gaseous CoEt(CO)3, name: tricarbonyl(ethyl)cobalt by ωB97M-V//ωB97X-D3(BJ) → C 2p weight in the excess-electron MO of the rearranged anion 44 %, Co 3d weight in the excess-electron MO of the rearranged anion 29 %, O 2p weight in the excess-electron MO of the rearranged anion 11 %, Co 4s weight in the excess-electron MO of the rearranged anion 5 %, proportion of the rearranged anion's extra-electron orbital not accounted for by shells occupied in the isolated atoms 5 %, spatial extent (rms radius) of the excess-electron orbital in the anion at its rearranged geometry 1.9 angstrom
gaseous HfMeCl2, name: dichloro(methyl)hafnium by ωB97X-D3(BJ) → Hf-C internuclear distance 2.199 angstrom, Hf–Cl distance (center to ligand) 2.343 angstrom, smallest angle subtended at hafnium by its carbon and chlorine neighbours 115 °, ∠(C–Hf–Cl)_max 116 °, angle between two Hf–Cl bonds 129 °
ligand exchange [WO2(OH)2(H2O)2] + C2H5NO2 → [WO2(C2H4NO2)(OH)(H2O)] + 2 H2O in water, ligand, in any protonation state: acetohydroxamate by ωB97M-V/C-PCM//B3LYP-D4 with no outer waters (remark: not checked against measurements, and ωB97M-V/SMD's mean absolute error on binding constants is 8.1 log units) → log10(K_eq) at T = 25 °C 8.1
gas-phase ion-pair formation e⁻ + GaCl(OiPr) → GaCl⁻ + OiPr⁺ (rearranged) + e⁻ by B2GP-PLYP-D3(BJ)//ωB97X-D3(BJ) (remark: not checked against measurements) → thermodynamic threshold energy at 0 K 7.07 eV
reactant complex of the gas-phase ligand exchange Rh(acac)(cod) + Al(CH3)3 → Rh(CH3)(cod) + Al(acac)(CH3)2, singlet; acac: acetylacetonate, cod: 1,5-cyclooctadiene by PBE0-D3(BJ)//ωB97X-D3(BJ) (remark: not checked against measurements) → enthalpy minus the summed enthalpies of the isolated reactants, all at 298 K -65.7 kJ/mol
amorphous In-Ga-Zn oxide (In:Ga:Zn = 1:3:2), Ga atom (bonded to 4 O; to 5 O without the defect; 2.50 Å from the defect) at interstitial H (charge -1; as H on metal; nearest metals Zn at 1.7 Å, Zn at 2.1 Å, Ga at 2.5 Å, In at 3.2 Å and Zn at 3.4 Å) by LAK on r2SCAN geometries (remark: such values missed their lab check; a learned potential made the glass; usually not the lowest form at this charge) → ⁷¹Ga quadrupolar coupling constant C_Q 33.8 MHz
Re(0001) whose terrace holds 3.8 Cl atoms per nm², etch step *ReCl3 + *Cl → ReCl4(g) (the Re is an adatom, and takes Cl from the terrace), in-plane supercell area: 1.05 nm2 by RPBE//r2SCAN+rVV10 (remark: not checked against measurements; the path was followed in a higher electronic state) → surface reaction energy before product desorption 0.41 eV
amorphous HfO2 surface bearing 6.7 OH groups per nm², reaction Hf(NMe2)4 → HfC8H24N4(H)* (in which the surface's O-H bond parts, with what it took from the surface in brackets; Hf(NMe2)4 = tetrakis(dimethylamido)hafnium) at a full inhibitor layer of benzenethiol (bound by PhSH + OH* → C6H5S* + H2O; 4.2 per nm²), less one molecule per cell,, 1.19 nm² periodic slab model by r2SCAN+rVV10 (remark: not checked against measurements; an unconfirmed saddle; one patch of a glass that a learned potential made) → transition-state energy relative to the separated reactants -0.84 eV, barrier height measured from the adsorbed state 0.05 eV, shift of the transition-state energy by the inhibitor, inhibited less uninhibited surface, each at its best site 1.62 eV